compound & case & theory & remark & ΔE$_{inc}$ (negative if favourable) [eV] \\
\hline
clean GaAs(110) surface & reaction Be (adatom) + Ga (top layer) → Be (top layer) + Ga (adatom) (incorporation of an adatom), 1.35 nm² surface cell & HSE06-D3(BJ)//r²SCAN+rVV10 & not checked against measurements & -1.19 \\
clean Si(001)-2×1, strained by −3.0% in its plane & reaction S (adatom) + Si (top layer) → S (top layer) + Si (adatom) (incorporation of an adatom), 2.22 nm² cell & rev-vdW-DF2//r²SCAN+rVV10 & not checked against measurements & 0.08 \\
clean AlAs(110) surface & reaction Mg (adatom) + Al (top layer) → Mg (top layer) + Al (adatom) (incorporation of an adatom), 1.36 nm² surface cell & HSE06-D3(BJ)//r²SCAN+rVV10 & not checked against measurements & -0.29 \\
clean GaP(110) & reaction Mg (adatom) + Ga (top layer) → Mg (top layer) + Ga (adatom) (incorporation of an adatom), 1.25 nm² cell & r²SCAN+rVV10 & not checked against measurements & -0.37 \\